DFT results

V4C2SbAs (space group P-6m2) was studied in r2SCAN, where its calculated Eg equals 0.00 eV.
When ZnO (phase not stated) is measured, the band gap is 3.2 eV (probably optical gap). Within HSE06, ZnO (space group P3m1) is found to have a calculated Eg of 2.45 eV.
RaCoAm2S5 (space group I4/mcm) was studied in HSE06, where its calculated Eg equals 1.14 eV.
Within r2SCAN, Y4FeAg (space group C2/c) is found to have a calculated Eg of 0.00 eV.
Within HSE06, Na3PdO4 (space group P2/c) is found to have a calculated Eg of 0.63 eV.
RbSeS2 (space group P1) was studied in HSE06, where its calculated Eg equals 2.01 eV.
Within r2SCAN+rVV10, C4H7BrINS2 (space group Cc) is found to have a calculated Eg of 2.64 eV.
Within r2SCAN, Ba8In2P (space group C2/m) is found to have a calculated Eg of 0.00 eV.